compound; space group; system; functional; remark; result
β-Ga2O3; C2/m, monoclinic; substitutional Tc impurity at the Ga site, charge +1, spin 3/2, on the Ga site with 6 O at a mean 2.00 Å, about Cs symmetry, nucleus: Tc with 6 O at 1.97 to 2.05 Å, part of the defect and with the most spin; DFT-HSE06; "transition-metal guests' couplings missed their lab check; the orbital term is left out, and may be large"; "A_iso(⁹⁹Tc) -335 MHz; ⁹⁹Tc dipolar hyperfine constant b (A∥ = a + 2b) 4.35 MHz"
reaction Pt(CH2CHCH2)2* → Pt(CH2CHCH2)(CH2CHCH)* + H* on Si-terminated PtSi(011) (axes b < a < c) precovered with 3.8 CH2CHCH2 per nm²; -; 1.58 nm² cell; r²SCAN+rVV10//rev-vdW-DF2; "the same calculation in rev-vdW-DF2 missed its lab check on clean surfaces' barriers; the layer rearranges into a higher form than its reference, and a lower one may exist; any barrier to entering the layer is left out"; apparent activation barrier, referenced to the gas-phase reactant -0.77 eV
O diffusion along the coherent interface of Ir(111) with Ru(0001); -; matched at 1:1 surface cells, rotated by 0°, Ru strained by 0.5% and 0.5%; DFT-r2SCAN; "this method missed its lab check; an idealized interface"; solute segregation energy from the preferred site in bulk iridium (negative for binding) -0.71 eV
a 2-atom Mg cluster on bare Si(100), with buckled dimers (p(2×2)); -; lowest form found, unreacted with the surface; r²SCAN+rVV10; this method missed its lab check; "energy per metal atom referenced to the bulk phase of the metal -0.34 eV; per-atom atomization energy of the supported cluster, to free atoms and the bare surface 2.15 eV"
ZnO; -; F interstitial, charge -1; PBEsol (partly with r²SCAN force constants) + T-matrix; "not checked against measurements; the defect's scattering is probably a little low; a charged defect's resonance can depend on the cell's size"; lowest resonant phonon-scattering frequency, sharp or broad, from the scattering phase shifts 3.9 THz
AlN; -; complex formed by a substitutional Ge impurity at the Al site and a substitutional S impurity at the N site, charge -1, spin 1/2, about Cs symmetry, nucleus: Ge with 2 N at 2.00 Å, 1 S at 2.52 Å and 2 Al at 2.58 Å, part of the defect and with the most spin; DFT-HSE06; the isotropic part lacks core polarization; "smallest-magnitude principal value of the ⁷³Ge hyperfine tensor -47.4 MHz; ⁷³Ge principal hyperfine coupling constant of intermediate magnitude -50.2 MHz; ⁷³Ge principal hyperfine coupling constant (largest in magnitude) -134 MHz"
(Si, Sn)-codoped t-ZrO2 (P42/nmc) with dopants on 3.12% and 3.12% of cation sites, respectively; -; stress-free, one quasi-random Zr30SiSnO64 cell; DFT-r2SCAN; the same calculation in r2SCAN+rVV10 missed its lab check; energy relative to the polar orthorhombic Pca2_1 phase -14.9 meV per formula unit
previously adsorbate-free (110) face of rutile-structure SnO2 loaded with 4.7 HBr per square nanometer; -; removal of one surface atom as H2O(g), 1.29 nm² cell; rev-vdW-DF2//r²SCAN+rVV10; "not checked against measurements; an upper bound; sensitive to the slab's thickness"; E_rem, lowest value among the sites found, any ligands sourced from the surface 1.43 eV
ZnO (P63mc) with P on 2.78% of the Zn sites (1.2×10²¹ cm⁻³); -; periodic array of neutral dopants, at the undoped r2SCAN lattice, site symmetry m, no spin-orbit coupling; LAK on r²SCAN geometries; "the same calculation in HSE06 missed its lab check; another form is close in energy, and other methods may prefer it"; "calculated band gap change of the undoped host at the same electron concentration in a jellium background -0.009 eV; blue shift of the absorption edge of the undoped host at the same electron concentration in jellium 1.313 eV; conductivity effective mass of the undoped host with an equal electron concentration in jellium 0.469 mₑ; unscreened Drude plasma energy with the dopants replaced by jellium at the same free-electron density 1.86 eV"
AlH(CH3)2 adsorbed on (110)-oriented, Al/Ni-terminated NiAl after prior adsorption of 3.2 CH2CHCH2 per nm²; -; 0.94 nm² cell; RPBE//rev-vdW-DF2; the same calculation in rev-vdW-DF2 missed its lab check on clean surfaces; "ΔE_ads (negative for stable adsorption) -0.45 eV; change in E_ads with respect to the pristine surface (positive = less strongly bound) 0.61 eV"
elementary step N2O* → NO* + N* on the Ru(0001) surface precovered by 3.1 Me-amd nm⁻²; -; 1.59 nm² cell, Me-amd: N,N'-dimethylacetamidinate; harmonic transition-state theory on rev-vdW-DF2; this method missed its lab check on clean surfaces' barriers; "log₁₀ of the forward rate constant kf (s⁻¹) at 200 °C 11.0; log₁₀ of the forward rate constant kf (s⁻¹) at 300 °C 11.4; log₁₀ of the forward rate constant kf (s⁻¹) at 400 °C 11.7; log10 γ (reaction probability per gas-phase collision with the surface, no blocking by the layer, 300 °C) 0.0"
O interstitial at the coincidence-site interface between NiSi2(111) (Si-terminated) and TiN(111) (N-terminated); -; most stable site, one solute atom per 0.88 nm², matched at 7:12 surface cells, rotated by 10.9°, TiN strained by -2.8% and -2.8%; DFT-r2SCAN; an idealized interface, with no sites tried inside the TiN; "nearest Si neighbor distance of the O solute 1.68 angstrom; Voronoi atomic volume of segregated O 11.3 Å³"